{"compound": "Rh2Cd3AuZn6", "space_group": "I4mm", "method": "PET-OMat-S (machine-learned potential)", "polycrystalline shear modulus in the Voigt-Reuss-Hill approximation [GPa]": 20.80, "Young's modulus E in the Hill approximation [GPa]": 57.58, "largest normal-mode wavenumber at the simulation cell's Brillouin-zone center [1/cm]": 217.9, "ν_VRH": 0.384, "aggregate compressional wave velocity V_P [km s⁻¹]": 3.414, "v_t (polycrystal) [km s⁻¹]": 1.481}
{"compound": "KTaO3", "space_group": "Pm-3m", "experiment": "band gap 3.62 eV (perovskite, cubic, 286 K, second of two analyses, Faraday effect)", "method": "GW (G0W0@PBE)", "calculated bandgap energy [eV]": 3.40}
{"compound": "Ra₄TeSeF₄", "space_group": "Cmmm", "method": "r²SCAN", "remark": "doubtful", "electron band mass [m_0]": 0.26}
{"compound": "Rh-Pd compound RhPd", "space_group": "P-3m1", "method": "r²SCAN", "density of states within about 0.2 eV of the Fermi energy [states/eV per atom]": 1.850, "average v_F [10⁵ m/s]": 2.682, "isotropically averaged Drude plasma energy [eV]": 6.214, "unscreened plasma energy in the basal plane [eV]": 6.377, "Drude plasma energy ħω_p along the c axis [eV]": 5.876, "ρ_0λ averaged over transport directions [10⁻¹⁶ Ω m²]": 5.576}
{"compound": "wolframite-type gallium orthotantalate", "space_group": "P2/c", "method": "MACE-MPA-0+D3(BJ) (machine-learned potential)", "remark": "without LO-TO splitting", "highest-frequency Γ mode without LO–TO splitting [1/cm]": 812}
{"compound": "ordered LiIn₀.₅Ga₀.₅Se₂", "space_group": "I-4", "system": "uniaxial strain ∥ [001]: +1%", "method": "rev-vdW-DF2", "energy relative to the unstrained structure [meV per atom]": 0.174, "uniaxial stress σ (positive in tension) [GPa]": 0.236}
{"compound": "NaGeCl₃", "space_group": "R3c", "method": "LDA", "hole conductivity effective mass (directional harmonic mean) [m_0]": 1.478}
{"compound": "Mn-Ir-Al compound MnIr₂Al", "space_group": "Fm-3m", "system": "at the lattice parameters of MnCo₂Al", "method": "vdW-DF2", "remark": "without LO-TO splitting", "highest-frequency Γ mode without LO–TO splitting [1/cm]": 397}
{"compound": "lithium silver aluminum telluride (LiAgAl₂Te₄)", "space_group": "I-4", "method": "HSEsol", "bulk elastic modulus [GPa]": 40}
{"compound": "In₂GaP₂Sb", "space_group": "I-4m2", "system": "pressure: 2 GPa", "method": "evGW0@r2SCAN", "calculated bandgap energy [eV]": 1.03}
{"compound": "V-Pd compound V₅Pd", "space_group": "Cmmm", "system": "pressure: 4.5 GPa", "method": "LDA", "density of states within about 0.2 eV of the Fermi energy [states/eV per atom]": 0.836}
{"compound": "Au-Ag-Cu-In compound Au₂AgCuIn₂", "space_group": "P-4m2", "method": "PBEsol+SOC", "density of states within about 0.2 eV of the Fermi energy [states/eV per atom]": 0.381}
{"compound": "Al3NPAs", "space_group": "Imm2", "system": "-1% uniaxial strain along [010]", "method": "r²SCAN", "energy relative to the unstrained structure [meV per atom]": 0.862, "uniaxial stress σ (positive in tension) [GPa]": -1.626}
{"compound": "titanium nitride (Ti₃N)", "space_group": "P6₃22", "method": "rev-vdW-DF2", "ΔH_f [eV per atom]": -1.06}
{"compound": "ordered Ga₀.₇₅Al₀.₂₅P₀.₂₅As₀.₇₅", "space_group": "R3m", "system": "(11-20) biaxial strain, ε_∥ = +2.4%, ε_⊥ = 0", "method": "PET-OMAD-S (machine-learned potential)", "remark": "without LO-TO splitting", "highest-frequency Γ mode without LO–TO splitting [1/cm]": 349}
{"compound": "sodium palladium hydride (Na₂PdH₆)", "space_group": "Fm-3m", "method": "PET-MAD-S 1.6 (machine-learned potential)", "ΔH_f [eV per atom]": -0.22}
{"compound": "C₂H₃AgClN", "space_group": "P2₁/m", "method": "PBEsol+D3", "atomic volume [Å³ per atom]": 12.0}
{"compound": "La-Hg-Al compound LaHg₃Al", "space_group": "I4mm", "system": "biaxially strained by +1% in the (001) plane", "method": "HSE", "lowest ω_opt(Γ) (< 0 if imaginary) [1/cm]": 33.96}
{"compound": "strontium copper antimonide (SrCu₄Sb₂)", "space_group": "R-3m", "method": "r²SCAN", "density of states within about 0.2 eV of the Fermi energy [states/eV per atom]": 0.266}
{"compound": "copper mercury gallium selenide (CuHg₂GaSe₄)", "space_group": "I-4", "system": "+0.75% shear, axes [110] and [001]", "method": "SevenNet-0 (machine-learned potential)", "remark": "without LO-TO splitting", "highest-frequency Γ mode without LO–TO splitting [1/cm]": 216}
{"compound": "cesium silver chloride (CsAg₂Cl₃)", "space_group": "Immm", "method": "GGA-PBEsol", "low-frequency dielectric constant": 9.3}
{"compound": "ordered Mg₀.₅Hg₀.₅S", "space_group": "I-42d", "method": "MS2", "electron band mass [m_0]": 0.21}
{"compound": "SrAgSCl", "space_group": "P4/nmm", "system": "+2.4% uniaxial strain along [001], other dimensions held", "method": "r2SCAN+D3(BJ)-ATM", "low-frequency dielectric constant": 34.6}
{"compound": "Si5C3Ge2", "space_group": "I-4m2", "system": "+1.6% biaxial strain in the (001) plane, other dimensions held", "method": "GGA-PBEsol", "⟨d_NN⟩ [angstrom]": 2.068, "shortest C–neighbor distance in the first coordination shell [angstrom]": 1.964, "distance from C to its farthest first-shell neighbor [angstrom]": 1.976}